Computed values

compound & method & remark & electron barrier height [eV] & hole barrier height [eV] \\
\hline
I4/mmm TiH2(112) on F-43m SiGe(110) & r²SCAN+rVV10 with HSE06 band edges & this method failed a lab check: a barrier's change between two metals on one substrate & 0.95 & 0.06 \\
WNi$_{4}$/Ge(111) Schottky junction & r²SCAN with HSE06 band edges & this method failed its lab check & 0.63 & 0.02 \\